compound  system  theory  remark  quadrupolar coupling constant CQ of ⁵⁹Co [MHz]
sapphire (Al2O3)  cobalt interstitial, charge +1, spin 1, about S6 symmetry, nucleus: Co with 6 O at 2.05 Å and 2 Al at 2.18 Å, part of the defect and with the most spin  PBEsol on HSE06 geometries  not checked against measurements  4.08